First-principles data

With r²SCAN+rVV10, we obtain for PdSbTe (space group P2₁/c) a resistivity times mean free path along worst axis of 28.1 ×10⁻¹⁶ Ω m².